Relaxed structures from a DFT study of these cases:
- N on O's site with added H near the interface of amorphous SiO2 on β-Ga2O3(-201)
- N on O's site near the interface of amorphous SiO2 on β-Ga2O3(-201)

They can include metastable forms and reference structures, such as a clean host or a free molecule. Learned potentials proposed many of the starting structures, and made any amorphous part.

A periodic cell (Ga60HNO155Si33, charge +1, net moment 1 μB), relaxed in r2SCAN:
250
Lattice="10.5862 0 0 0.3246 10.5813 0 0 0 27.0751" pbc="T T T"
Ga 4.101 6.826 0.309
Ga 8.002 0.584 0.372
Ga 10.274 2.881 0.635
Ga 1.769 4.754 0.686
O 9.79 1.099 0.838
O 3.521 5.155 0.857
O 5.827 7.163 0.904
O 8.058 9.384 0.89
O 1.431 3.026 1.137
O 8.982 6.534 1.05
O 2.072 0.326 1.224
Ga 6.384 8.83 1.309
O 10.775 8.877 1.259
O 6.952 1.629 1.416
O 3.039 7.991 1.385
O 4.121 2.37 1.479
O 6.303 4.469 1.461
O 5.141 10.101 1.515
O 9.082 3.851 1.574
O 0.845 5.965 1.692
Ga 4.566 4.079 2.214
Ga 0.164 0.069 2.273
Ga 5.324 1.201 2.333
Ga 7.454 3.229 2.299
Ga 6.591 6.098 2.33
Ga 9.046 8.441 2.258
Ga 2.483 2.085 2.412
Ga 1.481 7.538 2.428
Ga 3.531 9.599 2.41
Ga 9.705 5.449 2.532
O 7.211 7.986 2.972
O 0.801 1.507 3.323
O 1.719 9.302 3.331
O 9.536 10.038 3.254
O 2.998 3.662 3.422
O 7.967 5.304 3.446
O 5.092 5.664 3.402
O 10.057 7.276 3.412
O 3.498 0.731 3.461
O 5.794 2.862 3.451
O 6.367 0.092 3.644
O 8.538 2.271 3.662
O 0.136 4.372 3.745
O 4.542 8.532 3.679
O 2.321 6.529 3.796
Ga 8.046 0.588 4.152
Ga 10.239 2.668 4.194
Ga 1.851 4.808 4.228
Ga 6.207 9.028 4.247
Ga 4.049 6.866 4.255
Ga 5.607 3.067 5.247
Ga 1.558 9.405 5.221
Ga 3.419 0.924 5.301
Ga 7.787 5.212 5.284
Ga 9.952 7.308 5.276
O 5.096 1.405 5.888
O 7.289 3.545 5.874
O 9.471 5.644 5.901
O 1.039 7.76 5.869
O 3.227 9.829 5.862
O 0.072 0.022 6.011
O 7.908 0.696 6.037
O 6.596 6.415 6.007
O 8.743 8.505 5.979
O 2.262 2.127 6.084
O 10.108 2.796 6.073
O 4.462 4.225 6.114
O 1.69 4.905 6.103
O 3.854 7.018 6.107
O 6.024 9.152 6.078
Ga 8.338 2.434 7.046
Ga 9.413 10.027 7.023
Ga 6.117 0.326 7.085
Ga 0.708 1.537 7.084
Ga 2.88 3.662 7.101
Ga 10.52 4.533 7.101
Ga 5.061 5.802 7.073
Ga 2.093 6.657 7.091
Ga 7.219 7.918 7.076
Ga 4.242 8.792 7.126
O 9.516 1.196 8.09
O 6.795 1.852 8.13
O 3.29 5.397 8.136
O 0.555 6.059 8.141
O 5.456 7.532 8.099
O 2.698 8.185 8.128
O 7.631 9.659 8.066
O 4.881 10.343 8.125
O 1.112 3.3 8.167
O 8.965 3.937 8.157
O 1.714 0.477 8.334
O 6.12 4.753 8.298
O 8.272 6.838 8.281
O 10.426 8.946 8.254
O 3.882 2.607 8.395
Ga 5.585 3.066 8.739
Ga 9.967 7.272 8.822
Ga 7.816 5.17 8.86
Ga 1.524 9.382 8.86
Ga 3.391 0.915 8.976
Ga 9.335 1.327 9.944
Ga 7.446 9.771 9.923
Ga 0.973 3.38 10.037
Ga 3.143 5.491 9.984
Ga 5.279 7.625 9.959
O 7.001 8.053 10.411
O 9.161 10.209 10.403
O 4.833 5.924 10.535
O 0.426 1.73 10.594
H 6.698 3.765 10.57
O 5.832 3.311 10.672
O 2.657 3.839 10.65
O 7.689 5.191 10.75
O 9.835 7.28 10.684
O 4.196 8.881 10.686
O 1.32 9.417 10.707
O 5.99 0.293 10.829
O 3.155 1.122 10.797
O 2.045 6.745 10.768
O 10.402 4.535 10.966
N 8.216 2.376 11.136
Ga 8.002 6.999 11.591
Ga 10.209 9.156 11.601
Ga 0.51 6.16 11.682
Ga 2.699 8.351 11.738
Ga 1.465 0.652 11.883
Ga 4.667 10.44 11.912
Ga 6.548 1.708 11.98
Ga 8.805 4.074 11.97
Ga 5.646 4.992 12.01
Ga 3.466 2.769 12.088
O 8.657 8.601 12.481
O 10.383 0.119 12.681
O 4.831 1.642 12.693
O 6.377 6.528 12.676
O 2.954 9.993 12.688
O 0.71 7.849 12.83
O 4.129 4.396 12.911
O 1.898 2.255 12.985
O 1.402 5.14 13.034
O 8.958 5.906 12.955
O 3.65 7.261 13.007
O 6.894 3.776 13.191
O 5.677 9.402 13.209
O 7.52 0.684 13.401
O 9.668 2.991 13.391
Ga 9.258 1.208 13.542
Ga 7.461 9.453 13.534
Ga 0.819 3.53 13.748
Ga 3.04 5.712 13.673
Ga 5.348 7.674 13.75
Si 8.401 6.572 14.421
Si 0.549 7.878 14.456
O 7.375 7.851 14.568
Si 6.947 3.917 14.841
O 9.77 7.226 15.036
O 0.85 9.379 14.964
O 1.653 6.851 15.061
O 7.794 5.268 15.201
O 4.785 7.241 15.418
O 9.324 0.554 15.505
O 7.618 2.563 15.488
O 5.48 4.021 15.547
O 0.709 4.183 15.462
O 3.106 5.161 15.689
Si 1.463 5.492 15.976
Si 0.531 10.464 16.103
O 1.185 1.153 16.297
Si 8.08 1.313 16.387
O 3.241 2.792 16.429
Si 4.156 4.115 16.447
O 6.902 0.312 16.849
Si 4.824 8.043 16.778
O 3.888 9.397 16.839
O 6.359 8.478 17.144
Si 2.13 2.031 17.322
O 0.894 5.96 17.378
O 0.423 9.619 17.45
O 8.913 1.741 17.68
O 4.429 4.588 17.972
O 4.211 7.162 18.01
Si 6.753 9.784 17.997
O 3.025 1.086 18.248
O 8.071 4.144 18.173
O 1.284 2.984 18.324
Si 3.802 10.134 18.296
O 9.095 6.441 18.704
Si 4.829 5.928 18.839
O 6.433 6.127 18.805
Si 10.714 6.295 18.77
O 5.366 10.153 18.808
Si 8.438 2.733 18.862
Si 0.957 9.244 18.95
O 7.996 9.53 19.007
Si 7.86 5.466 19.098
O 2.55 9.467 19.115
O 0.705 7.694 19.281
O 7.072 2.167 19.528
Si 0.607 3.47 19.735
O 0.506 5.083 19.749
O 9.706 2.834 19.849
O 10.53 10.133 19.858
O 4.266 5.926 20.35
Si 8.983 9.798 20.282
O 7.866 4.966 20.632
Si 6.908 1.554 21.036
O 8.056 0.438 21.124
O 1.402 3.073 21.056
O 5.443 0.908 21.235
O 9.095 8.545 21.299
O 3.287 10.299 21.713
Si 7.269 4.354 22.018
Si 4.365 5.605 21.958
O 7.295 2.736 22.058
Si 4.115 0.824 22.16
O 3.521 2.306 22.215
O 5.707 4.729 22.16
Si 2.316 3.349 22.36
O 3.005 4.811 22.36
O 0.876 8.792 22.533
Si 9.815 8.65 22.762
Si 2.151 9.785 22.821
O 4.504 6.891 22.933
O 8.246 4.916 23.162
O 1.176 0.59 23.308
O 9.264 10 23.486
O 9.312 7.337 23.567
O 4.58 0.485 23.667
O 1.43 3.107 23.72
O 3.064 9.196 24.012
Si 8.259 6.215 24.129
O 6.723 6.64 24.257
Si 0.895 1.728 24.398
Si 5.211 7.177 24.4
Si 4.402 9.896 24.645
O 9.901 1.601 24.737
O 5.514 8.754 24.699
Si 8.984 0.233 24.883
O 8.719 5.787 25.6
O 4.268 6.647 25.585
O 7.664 0.701 25.657
O 1.638 1.437 25.825
O 9.931 9.688 25.895
O 4.071 10.507 26.109
O 0.243 7.217 26.298
O 1.81 9.372 26.324
Si 2.249 0.176 26.663
O 10.719 4.62 26.704
Si 0.378 8.77 26.681
Si 9.795 6.029 26.756

A periodic cell (Ga60HNO155Si33, charge +2), relaxed in r2SCAN:
250
Lattice="10.5862 0 0 0.3246 10.5813 0 0 0 27.0751" pbc="T T T"
Ga 4.103 6.812 0.302
Ga 8.002 0.581 0.362
Ga 10.28 2.879 0.61
Ga 1.769 4.755 0.677
O 9.783 1.104 0.845
O 3.522 5.148 0.884
O 5.828 7.151 0.906
O 8.059 9.384 0.895
O 8.986 6.532 1.048
O 2.074 0.341 1.22
O 1.429 3.032 1.151
Ga 6.384 8.824 1.282
O 10.778 8.878 1.255
O 6.948 1.631 1.412
O 3.043 7.985 1.374
O 4.127 2.377 1.504
O 6.301 4.466 1.486
O 5.143 10.1 1.498
O 9.086 3.846 1.562
O 0.849 5.964 1.69
Ga 4.549 4.103 2.245
Ga 0.159 0.065 2.264
Ga 5.338 1.179 2.339
Ga 7.473 3.216 2.301
Ga 6.602 6.116 2.343
Ga 9.05 8.437 2.251
Ga 2.459 2.073 2.419
Ga 1.48 7.543 2.417
Ga 3.53 9.594 2.388
Ga 9.71 5.447 2.524
O 7.211 7.981 2.969
O 0.8 1.495 3.332
O 1.727 9.303 3.322
O 9.541 10.03 3.256
O 3.512 0.737 3.45
O 5.786 2.869 3.445
O 3.001 3.648 3.433
O 7.968 5.291 3.44
O 5.098 5.665 3.408
O 10.057 7.271 3.408
O 6.372 0.09 3.642
O 8.538 2.264 3.66
O 0.139 4.366 3.737
O 4.543 8.534 3.668
O 2.324 6.524 3.786
Ga 8.055 0.576 4.154
Ga 10.24 2.666 4.193
Ga 1.849 4.809 4.228
Ga 6.207 9.023 4.242
Ga 4.046 6.874 4.255
Ga 1.562 9.408 5.213
Ga 3.423 0.926 5.296
Ga 5.609 3.071 5.254
Ga 7.792 5.215 5.283
Ga 9.956 7.311 5.272
O 5.102 1.405 5.879
O 7.294 3.544 5.863
O 9.477 5.644 5.892
O 1.046 7.761 5.861
O 3.232 9.832 5.854
O 0.077 0.022 6.01
O 7.912 0.694 6.032
O 6.598 6.417 6.002
O 8.748 8.507 5.978
O 2.269 2.128 6.084
O 10.113 2.796 6.069
O 4.462 4.229 6.111
O 1.694 4.906 6.1
O 3.856 7.02 6.106
O 6.027 9.152 6.074
Ga 8.343 2.434 7.039
Ga 9.418 10.027 7.023
Ga 6.123 0.324 7.08
Ga 0.71 1.539 7.081
Ga 2.884 3.665 7.105
Ga 10.525 4.537 7.096
Ga 5.064 5.804 7.075
Ga 2.095 6.661 7.093
Ga 7.224 7.918 7.075
Ga 4.245 8.793 7.124
O 9.517 1.199 8.085
O 6.799 1.852 8.119
O 8.969 3.939 8.146
O 3.294 5.398 8.137
O 0.557 6.063 8.135
O 5.458 7.532 8.1
O 2.7 8.192 8.124
O 7.633 9.66 8.064
O 4.882 10.346 8.119
O 1.118 3.303 8.164
O 1.712 0.484 8.339
O 6.128 4.752 8.291
O 8.278 6.84 8.277
O 10.428 8.95 8.261
O 3.893 2.607 8.397
Ga 5.598 3.066 8.746
Ga 9.972 7.272 8.826
Ga 7.823 5.172 8.856
Ga 1.527 9.386 8.863
Ga 3.393 0.917 8.972
Ga 9.315 1.342 9.937
Ga 7.448 9.771 9.922
Ga 0.975 3.39 10.033
Ga 3.15 5.484 9.989
Ga 5.286 7.615 9.963
O 7.004 8.054 10.409
O 9.166 10.215 10.397
O 4.842 5.911 10.541
O 0.416 1.736 10.586
O 2.665 3.827 10.649
H 6.708 3.817 10.569
O 5.859 3.322 10.671
O 7.702 5.197 10.742
O 9.843 7.288 10.687
O 4.198 8.88 10.683
O 1.329 9.421 10.712
O 5.998 0.308 10.819
O 3.144 1.106 10.798
O 2.045 6.742 10.757
O 10.407 4.541 10.958
N 8.218 2.388 11.127
Ga 8.006 7.003 11.595
Ga 10.214 9.159 11.609
Ga 0.515 6.161 11.69
Ga 2.699 8.335 11.733
Ga 1.456 0.661 11.886
Ga 4.689 10.441 11.899
Ga 6.566 1.719 11.989
Ga 8.811 4.076 11.963
Ga 5.641 4.992 12.046
Ga 3.461 2.787 12.114
O 8.656 8.61 12.477
O 10.387 0.122 12.682
O 4.831 1.649 12.673
O 6.378 6.538 12.669
O 2.965 9.996 12.676
O 0.721 7.852 12.831
O 4.117 4.407 12.932
O 1.891 2.254 12.983
O 1.413 5.137 13.029
O 8.961 5.907 12.952
O 3.653 7.263 12.999
O 6.886 3.774 13.192
O 5.682 9.406 13.198
O 7.518 0.685 13.397
O 9.67 2.997 13.386
Ga 9.257 1.212 13.547
Ga 7.466 9.454 13.546
Ga 3.033 5.733 13.714
Ga 0.82 3.538 13.759
Ga 5.35 7.68 13.754
Si 8.405 6.569 14.425
Si 0.555 7.88 14.461
O 7.375 7.848 14.564
Si 6.946 3.913 14.85
O 9.773 7.231 15.032
O 0.861 9.38 14.964
O 1.656 6.84 15.056
O 7.797 5.265 15.195
O 4.77 7.239 15.409
O 9.327 0.553 15.497
O 7.62 2.557 15.48
O 5.48 4.025 15.549
O 0.704 4.187 15.467
O 3.103 5.16 15.707
Si 1.46 5.491 15.995
Si 0.534 10.463 16.108
O 1.188 1.153 16.293
Si 8.083 1.309 16.39
O 3.244 2.787 16.417
Si 4.159 4.109 16.459
O 6.907 0.305 16.843
Si 4.815 8.036 16.778
O 3.876 9.386 16.84
O 6.353 8.473 17.125
Si 2.137 2.028 17.32
O 0.883 5.972 17.384
O 0.42 9.616 17.451
O 8.925 1.743 17.674
O 4.431 4.576 17.983
O 4.211 7.148 18.007
Si 6.751 9.773 17.988
O 3.036 1.084 18.241
O 8.093 4.147 18.174
O 1.296 2.989 18.317
Si 3.799 10.129 18.297
O 9.098 6.444 18.727
Si 4.832 5.921 18.846
O 6.435 6.12 18.803
Si 10.715 6.298 18.789
O 5.365 10.138 18.801
Si 8.457 2.734 18.863
Si 0.95 9.248 18.957
O 7.994 9.514 18.995
Si 7.864 5.463 19.105
O 2.543 9.476 19.119
O 0.709 7.697 19.293
O 7.086 2.169 19.517
Si 0.626 3.466 19.736
O 9.725 2.827 19.85
O 0.521 5.079 19.756
O 10.514 10.135 19.858
Si 8.966 9.789 20.279
O 4.269 5.928 20.358
O 7.86 4.957 20.637
Si 6.891 1.556 21.021
O 1.44 3.057 21.044
O 8.013 0.414 21.122
O 5.403 0.955 21.195
O 9.089 8.535 21.296
O 3.263 10.321 21.716
Si 7.261 4.345 22.021
Si 4.361 5.604 21.966
O 7.287 2.727 22.055
Si 4.113 0.823 22.163
O 5.701 4.727 22.173
O 3.509 2.294 22.326
Si 2.309 3.35 22.377
O 3 4.81 22.367
O 0.867 8.799 22.536
Si 9.808 8.644 22.756
Si 2.139 9.793 22.825
O 4.5 6.89 22.948
O 8.236 4.908 23.168
O 1.163 0.587 23.344
O 9.245 9.99 23.485
O 4.651 0.404 23.628
O 9.312 7.331 23.567
O 1.379 3.125 23.715
O 3.062 9.195 24.008
Si 8.255 6.213 24.123
O 6.725 6.654 24.264
Si 0.854 1.747 24.397
Si 5.201 7.151 24.419
Si 4.398 9.889 24.646
O 9.859 1.61 24.729
O 5.466 8.716 24.812
Si 8.96 0.23 24.872
O 8.716 5.784 25.599
O 4.263 6.567 25.59
O 7.639 0.686 25.657
O 1.573 1.474 25.849
O 9.924 9.701 25.899
O 4.044 10.58 26.075
O 0.245 7.222 26.297
O 1.808 9.389 26.324
Si 2.225 0.209 26.647
O 10.725 4.622 26.7
Si 9.795 6.033 26.744
Si 0.377 8.779 26.67

A periodic cell (Ga60HNO155Si33), relaxed in r2SCAN:
250
Lattice="10.5862 0 0 0.3246 10.5813 0 0 0 27.0751" pbc="T T T"
Ga 4.094 6.848 0.309
Ga 7.995 0.598 0.378
Ga 10.264 2.893 0.644
Ga 1.76 4.768 0.689
O 9.785 1.109 0.839
O 3.513 5.171 0.84
O 5.821 7.18 0.904
O 8.048 9.398 0.893
O 1.427 3.033 1.123
O 8.97 6.544 1.051
O 2.068 0.333 1.226
Ga 6.375 8.845 1.328
O 10.764 8.888 1.263
O 6.941 1.645 1.413
O 3.03 8.007 1.388
O 4.114 2.382 1.477
O 6.294 4.479 1.457
O 5.132 10.116 1.524
O 9.068 3.866 1.57
O 0.832 5.982 1.687
Ga 4.557 4.093 2.212
Ga 0.156 0.079 2.282
Ga 5.316 1.215 2.342
Ga 7.444 3.241 2.307
Ga 6.583 6.107 2.328
Ga 9.037 8.456 2.266
Ga 2.475 2.098 2.412
Ga 1.472 7.551 2.435
Ga 3.524 9.612 2.425
Ga 9.693 5.462 2.538
O 7.205 7.997 2.975
O 0.791 1.524 3.318
O 1.708 9.317 3.335
O 9.528 10.05 3.258
O 2.983 3.681 3.406
O 7.954 5.31 3.445
O 5.078 5.677 3.388
O 10.045 7.286 3.415
O 3.488 0.747 3.464
O 5.784 2.874 3.451
O 6.367 0.096 3.637
O 8.536 2.274 3.652
O 10.718 4.376 3.731
O 4.543 8.539 3.676
O 2.319 6.534 3.787
Ga 8.039 0.598 4.167
Ga 10.23 2.679 4.207
Ga 1.841 4.819 4.235
Ga 4.043 6.875 4.26
Ga 6.203 9.037 4.263
Ga 1.54 9.423 5.234
Ga 3.402 0.939 5.31
Ga 5.593 3.079 5.254
Ga 7.771 5.229 5.292
Ga 9.936 7.324 5.287
O 5.086 1.411 5.876
O 7.281 3.554 5.858
O 9.462 5.65 5.887
O 1.031 7.767 5.854
O 3.218 9.838 5.852
O 0.052 0.042 6.013
O 7.893 0.71 6.041
O 6.577 6.442 5.985
O 8.724 8.522 5.978
O 2.238 2.144 6.073
O 10.088 2.813 6.078
O 4.441 4.244 6.095
O 1.673 4.918 6.099
O 3.84 7.031 6.103
O 6.012 9.17 6.085
Ga 9.393 10.045 7.045
Ga 6.101 0.343 7.1
Ga 0.688 1.557 7.102
Ga 8.316 2.454 7.06
Ga 2.863 3.677 7.102
Ga 10.495 4.549 7.117
Ga 5.046 5.819 7.071
Ga 2.078 6.669 7.097
Ga 7.207 7.927 7.093
Ga 4.229 8.807 7.133
O 9.491 1.215 8.099
O 6.766 1.877 8.119
O 3.274 5.407 8.128
O 0.537 6.077 8.129
O 5.446 7.548 8.092
O 2.683 8.2 8.117
O 7.617 9.672 8.074
O 4.862 10.36 8.122
O 1.094 3.311 8.162
O 8.937 3.956 8.163
O 10.422 8.941 8.232
O 1.71 0.483 8.322
O 6.117 4.771 8.262
O 8.264 6.826 8.272
O 3.874 2.615 8.371
Ga 5.568 3.102 8.752
Ga 9.949 7.28 8.838
Ga 7.786 5.173 8.915
Ga 1.509 9.394 8.863
Ga 3.379 0.933 8.985
Ga 7.451 9.765 9.949
Ga 9.278 1.362 9.966
Ga 0.961 3.379 10.046
Ga 3.139 5.485 9.989
Ga 5.281 7.622 9.963
O 7.008 8.04 10.392
O 9.178 10.194 10.372
O 4.841 5.914 10.489
O 0.417 1.723 10.575
O 5.827 3.29 10.641
O 2.658 3.822 10.622
H 6.811 3.097 10.664
O 9.84 7.289 10.691
O 4.19 8.866 10.69
O 1.33 9.399 10.699
O 3.158 1.116 10.802
O 7.679 5.227 10.787
O 2.036 6.727 10.773
O 5.979 0.269 10.851
O 10.384 4.549 10.934
N 8.23 2.282 11.295
Ga 7.998 7.017 11.623
Ga 10.218 9.153 11.606
Ga 0.499 6.147 11.707
Ga 2.689 8.329 11.745
Ga 1.47 0.648 11.895
Ga 5.764 4.935 11.886
Ga 4.666 10.396 11.937
Ga 8.791 4.068 11.969
Ga 6.522 1.608 12.101
Ga 3.485 2.754 12.072
O 8.649 8.622 12.472
O 10.381 0.128 12.66
O 4.797 1.591 12.74
O 6.374 6.504 12.653
O 2.95 9.972 12.69
O 4.197 4.378 12.818
O 0.719 7.838 12.832
Ga 9.136 1.41 12.877
O 1.911 2.256 12.973
O 1.433 5.114 13.031
O 8.984 5.922 12.961
O 3.659 7.246 13.002
O 6.914 3.749 13.204
O 5.715 9.375 13.221
O 9.691 3.088 13.419
O 7.532 0.664 13.478
Ga 3.099 5.655 13.61
Ga 7.507 9.444 13.616
Ga 5.368 7.643 13.734
Ga 0.836 3.513 13.788
Si 8.44 6.547 14.442
Si 0.581 7.877 14.466
O 7.405 7.815 14.581
Si 6.982 3.88 14.852
O 0.887 9.374 14.952
O 1.689 6.853 15.061
O 9.806 7.209 15.053
O 7.821 5.244 15.208
O 4.811 7.248 15.414
O 7.645 2.546 15.516
O 5.5 3.982 15.544
O 0.754 4.188 15.493
O 9.254 0.361 15.647
O 3.153 5.145 15.659
Si 1.517 5.503 15.972
Si 0.489 10.429 16.105
O 1.137 1.144 16.302
Si 8.095 1.26 16.379
O 3.23 2.78 16.446
Si 4.174 4.086 16.436
Si 4.836 8.046 16.773
O 6.837 0.358 16.884
O 3.892 9.392 16.852
O 6.362 8.49 17.16
Si 2.097 2.007 17.311
O 0.968 5.968 17.392
O 0.532 9.537 17.443
O 8.883 1.725 17.706
O 4.455 4.574 17.961
O 4.221 7.149 17.996
Si 6.739 9.809 18.004
O 2.983 1.059 18.249
O 8.064 4.15 18.171
O 1.268 2.963 18.333
Si 3.798 10.12 18.311
O 9.126 6.434 18.682
Si 4.848 5.92 18.817
O 6.45 6.14 18.802
Si 10.748 6.285 18.764
O 5.355 10.153 18.837
Si 8.415 2.733 18.855
Si 0.998 9.207 18.955
O 7.992 9.548 19.011
Si 7.88 5.476 19.085
O 2.589 9.427 19.168
O 0.728 7.667 19.33
O 7.043 2.204 19.551
Si 0.587 3.454 19.731
O 0.508 5.066 19.748
O 10.555 10.117 19.835
O 9.678 2.841 19.856
O 4.284 5.916 20.333
Si 9.004 9.817 20.259
O 7.881 4.993 20.63
Si 6.934 1.567 21.049
O 8.109 0.475 21.102
O 1.371 3.064 21.067
O 5.491 0.882 21.294
O 9.092 8.574 21.299
O 3.309 10.296 21.724
Si 4.375 5.603 21.938
Si 7.287 4.369 22.009
O 7.318 2.751 22.075
Si 4.128 0.832 22.164
O 3.535 2.315 22.151
O 5.721 4.735 22.159
Si 2.323 3.348 22.336
O 3.013 4.809 22.339
O 0.876 8.804 22.532
Si 9.813 8.675 22.756
Si 2.156 9.791 22.815
O 4.501 6.889 22.919
O 8.257 4.94 23.158
O 1.179 0.6 23.293
O 9.273 10.028 23.488
O 9.304 7.368 23.569
O 4.527 0.541 23.704
O 1.472 3.105 23.722
O 3.053 9.202 24.02
Si 8.259 6.236 24.125
O 6.72 6.649 24.256
Si 0.924 1.73 24.395
Si 5.21 7.196 24.379
O 5.524 8.78 24.633
Si 4.394 9.905 24.644
O 9.931 1.612 24.753
Si 8.997 0.254 24.889
O 8.715 5.806 25.597
O 4.269 6.698 25.58
O 7.678 0.733 25.658
O 1.678 1.428 25.813
O 9.922 9.697 25.899
O 4.081 10.464 26.132
O 0.234 7.228 26.301
O 1.799 9.377 26.328
Si 2.257 0.168 26.671
O 10.709 4.632 26.705
Si 0.368 8.779 26.687
Si 9.786 6.04 26.761
